| compound | symmetry | case | method | remark | result |
|---|---|---|---|---|---|
| titanium-doped wurtzite Al0.67Sc0.33N (6.25% of the cation sites) with 2.08% compensating cation vacancies | - | zero pressure, single Al28Sc16Ti3N48 SQS realization, lowest switching path found with all atoms free to move independently, 48 f.u. | r²SCAN+rVV10 | not checked against measurements | polarization switching barrier 33.9 meV per formula unit |
| the product complex of the gas-phase abstraction MoF5 + H → MoF4 + HF | - | triplet | PBE0-D3(BJ)//ωB97X-D3(BJ) | not checked against measurements | ΔH_298 with respect to the isolated reactants -207.7 kJ mol⁻¹ |
| aqueous cleavage of the B-O bond of [B(OH)2F-OSiH3]⁻ (a cluster model of borosilicate glass) by water (helped by H3PO4) | - | with 3 extra water molecules treated explicitly, 1 mol L⁻¹ etchant, via a dissociative pathway | r²SCAN-D4/SMD//B3LYP-D4 | this method missed its lab check | ΔG of the reactant complex vs. separated reactants (25 °C) -7.3 kJ mol⁻¹; Gibbs energy of the first transition state relative to the separated reactants (B-O breaks, 25 °C) 15.9 kJ/mol; Gibbs energy of the reaction intermediate referenced to the infinitely separated reactants (after bond scission, with no group in its place, 25 °C) -10.4 kJ mol⁻¹; Gibbs free energy of TS2 (B–O bond formation) relative to the separated reactants at 25 °C 16.3 kJ mol⁻¹; product-complex free energy at 25 °C, referenced to the free reactants -2.8 kJ mol⁻¹ |
| O-segregated Mo(110)/3C-SiC(111) coincidence interface, Si-terminated | - | solute occupying an Mo site 1.9 Å from the interface plane, one per 0.84 nm², surface cells matched 6:5, rotated by 19.5°, SiC strained 2.3% and 0.2% | r²SCAN | not checked against measurements; an idealized interface, with no sites tried inside the SiC; the solute relaxes over 1 Å off that site | E_seg vs. interstitial solute in bulk Mo (E_seg < 0: segregation favored) -1.83 eV |
| amorphous MoO3 with an OH density of 4.1 nm⁻², as a model of native Mo oxide | - | reaction Hf(NO3)4 → Hf(NO3)3* + NO3*, 1.46 nm² periodic slab model | r²SCAN+rVV10 | an unconfirmed saddle; one patch of a glass that a learned potential made | lower bound on the imaginary frequency of the transition state 59 1/cm |
| InMe2Cl adsorbed on hydroxylated α-Al2O3(0001), with 15.3 bridging OH per nm² | - | coverage 0.73 per nm², intact | HSE06-D3//r²SCAN+rVV10 | not checked against measurements; counts from the monomer, though the vapour can be largely dimers | binding energy to the surface (negative if bound) -1.78 eV |
| isolated neutral Te–Pb atom pair | - | most stable electronic state found, plus sign indicates excess positive charge on the Pb side | scalar-relativistic r²SCAN | - | dipole moment at a separation of 0.4 Å -1.83 D; dipole moment at a separation of 0.45 Å 0.63 D; dipole moment at a separation of 0.5 Å 3.06 D; dipole moment at a separation of 0.6 Å -0.16 D; dipole moment at a separation of 0.7 Å -0.66 D; dipole moment at a separation of 0.8 Å 0.90 D |
| bare, unpassivated (001) surface of the C54 polymorph of TiSi2 | - | F atom (bonded to Si; one of 2 alike) of intact adsorbed SiF4, at a coverage of 0.64/nm² | PBEsol ΔSCF on r²SCAN+rVV10 geometries | its lab check passed, but had no case like this; the thin slab distorts; the surface is metastable, as it has a lower form; a bond of the surface opens | F 1s core-electron binding energy (CEBE) from E_F on a scale anchored to one measured line 686.40 eV |
| InP | F-43m | gallium on an indium site at a coherent twin boundary (CTB) on (111), rotation-type twin, net charge 0, vs. the equivalent bulk site | r²SCAN (VASP) | not checked against measurements | relative defect energy ΔE at a hexagonal (h) site 1.3 Å from the fault mid-plane towards the anion-polar face 0.018 eV; site energy ΔE in a cubic stacking environment, 2.1 Å from the centre of the planar defect towards the cation-terminated face 0.001 eV; relative energy of the site in a cubic-stacked layer 4.7 Å from the fault centre towards the anion-terminated face 0.002 eV; site energy ΔE in a cubic stacking environment, 5.6 Å from the centre of the planar defect towards the cation-terminated face 0.000 eV |
| O3 on the (101) surface of α-cristobalite SiO2 carrying 4.9 Si–CH3 groups per nm² | - | coverage 0.61 × 10¹⁴ cm⁻², molecular state | HSE06-D3//r²SCAN+rVV10 | not checked against measurements; at best metastable, as a reacted form is lower in r2SCAN+rVV10 | binding energy to the surface (negative if bound) -0.11 eV |
| β-Si3N4(0001) with 6.0 OH and 6.0 NH per nm² | - | recoil ejection of N from the surface, kick along the outward normal to the N atom, which has 3 N-Si bonds to the surface and lies 1.18 Å below the highest atom, 1.50 nm² cell at 0 K | r²SCAN | not checked against measurements | energy required to fully detach neutral N without re-optimisation of any atomic positions 11.67 eV |
| 5-layer stack of BN in Ab Bc Ca Bc Cb stacking | - | stacking sequence read from the bottom up, capital letters denote anions | rev-vdW-DF2 | not checked against measurements | energy of the valence band top measured from the vacuum level above -5.901 eV; conduction band edge with respect to the vacuum level above the slab -1.776 eV |
| otherwise Cl-saturated Si(001)(2×1) | - | reaction Ge2H6(g) → GeH3* + GeH3* (dissociative adsorption) at the two atoms of one dimer (bare Si and bare Si), 2.36 nm² simulation cell | transition-state theory on HSE06-D3(BJ)//r²SCAN+rVV10 | r2SCAN+rVV10 missed its lab check on barriers; a lower path may exist | log10 of the rate constant in s⁻¹ from the adsorbed state at 800 °C 8.9; log10 of the rate constant in s⁻¹ from the adsorbed state at 1000 °C 9.5 |
| the aqueous equilibrium [TaO(OH)4(H2O)]⁻ + C2H5NO2 ⇌ [TaO(C2H4NO2)(OH)3]⁻ + 2 H2O | - | ligand, in any protonation state: glycinate | ωB97M-V/SMD//B3LYP-D4 with no outer waters | not checked against measurements, and ωB97M-V/SMD's mean absolute error on binding constants is 8.1 log units | logarithmic equilibrium constant log K at 25 °C 6.8; standard Gibbs free energy of reaction at 25 °C -39.0 kJ mol⁻¹ |
| breakup of the free negative ion HfHF3⁻ into HfHF2⁻ and F fragments | - | - | ωB97M-V//ωB97X-D3(BJ) | not checked against measurements | dissociation energy at 0 K 6.48 eV |
| aqueous-phase H3PO4 attack that cleaves the Ti–O bond of the Ti-silicate model cluster Ti(OH)3-OSi(OH)3 | - | 3 extra explicit H2O, [etchant] = 1 M, incoming ligand coordinates to the metal first | ωB97M-V/SMD//B3LYP-D4 | this method missed its lab check; includes the metal's uptake of water; the metal may hold too few waters; forms with a further bridge, which can be much lower, were left out | electronic energy of the post-reaction complex with respect to the separated reactants -72.5 kJ mol⁻¹ |
| the gas-phase reaction Hf(N(CH3)2)3Cp + cyclo[NHSiH2NHSiH2] → Hf(cyclo[NSiH2NHSiH2])(N(CH3)2)3 + CpH | - | second reactant: a molecular model of a silazane ring of two Si; surface modeled: silicon nitride | ωB97X-D3(BJ) | - | length of the newly formed Hf–N bond in the first product 2.07 Å; Mayer bond index for the Hf-N bond formed in the first product 0.97; Hirshfeld charge of Hf in the first product 0.72 e; length of the newly formed H–C bond in the second product 1.11 Å; Mayer bond order between the newly bonded H and C atoms in the second product 0.92 |
| SiO2 on 4H-SiC(0001) and (000-1) | - | C atom (bonded to 1 C at 1.30 Å and 2 Si at 1.83 Å; bonded to the added C; 6.1 Å into the 4H-SiC from the interface at the C face (000-1) of 4H-SiC) at interstitial C (charge +1; spin moment 1 μB; 5.3 Å into the 4H-SiC from the interface at the C face (000-1) of 4H-SiC) in a stack | HSE06 ΔSCF | atoms' shifts narrowly missed their lab check; one small model of the interface; the mean of any spin-split line; includes a move of the unpaired electrons, which photoemission may not show | C 1s core-level shift relative to the same atom in the defect-free structure 1.15 eV |
| (In, Lu)-codoped w-AlN with In on 4.17% and Lu on 4.17% of cation sites | - | zero external stress, random alloy modelled by one Al44In2Lu2N48 SQS | HSE | not checked against measurements | unit-cell parameter a 3.149 Å; c-axis lattice parameter 5.020 Å |
| amorphous indium gallium zinc oxide with an atomic ratio of In:Ga:Zn = 3:1:1 | - | O atom (bonded to 2 In, 1 Ga and 1 Zn; 2.99 Å from the defect) at an O vacancy holding one H (charge -1; as H on metal; the missing O was bonded to 2 In and 2 Zn; nearest metals Zn at 2.0 Å, In at 2.3 Å, In at 2.4 Å, Ga at 2.5 Å and Zn at 2.6 Å) | HSE06 on r²SCAN geometries | such values missed their lab check; a learned potential made the glass; it may ionize in a larger cell; metals trap two of the electrons, and in HSE06 such forms are almost never as stable as charge +1 | C_Q(¹⁷O) -1.87 MHz |
| single Sb atom on freestanding pristine monolayer 1H-MoTe2 | - | at the highest point of the minimum-energy path through the sheet | r²SCAN+rVV10 | - | energy cost of deforming the sheet 4.77 eV |
| gaseous Pd(O2CH)⁺ | - | singlet, cation of: (formato)palladium | PBE0-D3(BJ)//ωB97X-D3(BJ) | - | electronic energy of the triplet state with respect to the singlet state 0.23 eV |
| amorphous HfO2/amorphous SiO2 heterostructure | - | O atom (bonded to 3 Hf at 2.04 to 2.09 Å; 2.2 Å from the defect's centre; 5.2 Å into the amorphous HfO2 from the interface) at an O vacancy (charge +1; spin moment 1 μB; 5.5 Å into the amorphous HfO2 from the interface) in a stack | PBEsol ΔSCF on HSE06 geometries | atoms' shifts narrowly missed their lab check; one small model of the interface | O 1s binding-energy shift excluding final-state screening, vs. the same atom with no defect 0.42 eV; final-state relaxation contribution to the O 1s BE shift vs. the same atom with no defect -0.12 eV |
| Y- and Nb-codoped o-HfO2 (Pca2₁), Y at 6.25% and Nb at 6.25% of the cation sublattice | - | zero external stress, random alloy modelled by one Hf28Y2Nb2O64 SQS | HSE | not checked against measurements | Hill bulk modulus, B_H 209 GPa; shear modulus G (VRH) 113 GPa |
| O-transfer step from adsorbed HCOO to the Ir(111) surface, HCOO* → HCO* + O* | - | - | harmonic transition-state theory on optB88-vdW//rev-vdW-DF2 | the same calculation in rev-vdW-DF2 missed its lab check on barriers | log10 k_fwd (s⁻¹) at 200 °C -2.4; log10 k_fwd (s⁻¹) at 300 °C 0.3; log10 k_fwd (s⁻¹) at 400 °C 2.1; log10(k_rev/s⁻¹) at 300 °C, per site at unit coverages 4.2 |
| aqueous conversion of [Hf(C2H5NO2)(OH)4(H2O)] (distorted octahedral, singlet, ligand bound by 1 carboxyl O, protonated at amine N) to [Hf(C2H4NO2)(OH)3(H2O)2] (pentagonal bipyramidal, singlet, ligand bound by 1 amine N and 1 carboxyl O) | - | balanced by liquid water; ligand, in any protonation state: glycinate | r²SCAN-D4/SMD//B3LYP-D4 with no outer waters | not checked against measurements | ΔG° at 25 °C 9.7 kJ mol⁻¹ |
| cubic Y2O3 | Ia-3 | Zn on Y's site, on the 24d site with 6 O neighbours at a mean 2.28 Å | r²SCAN with HSE06 band edges + a polaron self-interaction correction | such peaks were too low in GaN; this method missed its lab check on levels | E_em (radiative e⁻ capture, initial charge 0) 3.16 eV |
| rutile TiO2 with 1 Si for Ti in 8 formula units | - | (001) film at -2% biaxial strain, space group C2/m, the ideal rutile cell's axes a ≤ b | LDA | not checked against measurements | cell parameter a 4.416 Å; unit-cell dimension b 4.416 Å; c-axis lattice constant 2.935 Å; volume per formula unit 28.62 Å3; maximum absolute deviation of the lattice angles α, β, γ from 90° 0.1 deg |
| clean (110) facet of Mo | - | reaction Ru(EtCp)2 → C14H17Ru* + H* (by C-H scission; Ru(EtCp)2 = bis(ethylcyclopentadienyl)ruthenium) at a full inhibitor layer of butylphosphonic acid (bound by BuPO3H2 → PC4H10O3* + ½ H2; 5.9 per nm²), less one molecule per cell,, in-plane cell area 1.54 nm², pressure of the gas 10 Pa | transition-state theory on optB88-vdW//r²SCAN+rVV10 | not checked against measurements; a structure isn't fully relaxed; from a constrained structure, not a true saddle; the reference layer relaxed to a lower form; with estimated vibrations | Arrhenius activation energy of the reaction from the adsorbed state at 250 °C 4.21 eV; log10 k_fwd (k_fwd in s⁻¹, adsorbed reactant) at 250 °C -27.7; log10 of the reaction probability per surface collision at 250 °C -38.7 |
| Cu/Rh(111) (single adatom, B step, triangular microfacet) | - | - | GGA-PBEsol | - | E(step foot) − E(terrace) -0.721 eV |
| InGaZnO4 | P2/m | oxygen divacancy (V_O–V_O), ordered cations, at the O sites with nearest neighbours 1 Ga + 3 In (d_avg = 2.15 Å) and 1 Ga + 3 In (d_avg = 2.15 Å), spin moment 1 μB in the +3 charge state and 0 μB in the +2 charge state | HSE06 + one-dimensional multiphonon theory | one charge is never the lowest (negative U); other routes probably dominate; the repulsion is overstated; depends on where the coupling is taken; such values missed their lab check badly, and real capture can be far faster | hole capture cross section by direct multiphonon emission at 300 K for the defect in charge state +2 4e-23 cm²; hole capture cross section by direct multiphonon emission at 450 K for the defect in charge state +2 3.8e-22 cm²; C_p (300 K, direct multiphonon capture, defect charge q = +2 before capture) 3.2e-16 cm³/s; thermal activation energy of σ_p near 300 K, hole capture by the defect in charge state +2 0.16 eV |
| C2H5 adlayer on the Al/Ir-terminated IrAl(110) surface | - | periodic surface cell of 1.02 square nanometres | optB88-vdW//rev-vdW-DF2 | not checked against measurements | adsorbate formation energy averaged over the layer, 1.0 nm⁻², with chemical potentials set by CH4(g) and H2(g) 1.02 eV; adsorbate formation energy averaged over the layer, 2.0 nm⁻², with chemical potentials set by CH4(g) and H2(g) 0.99 eV; adsorbate formation energy averaged over the layer, 2.9 nm⁻², with chemical potentials set by CH4(g) and H2(g) 0.98 eV; adsorbate formation energy averaged over the layer, 3.9 nm⁻², with chemical potentials set by CH4(g) and H2(g) 0.98 eV; adsorbate formation energy averaged over the layer, 4.9 nm⁻², with chemical potentials set by CH4(g) and H2(g) 0.99 eV; adsorbate formation energy averaged over the layer, 5.9 nm⁻², with chemical potentials set by CH4(g) and H2(g) 1.02 eV |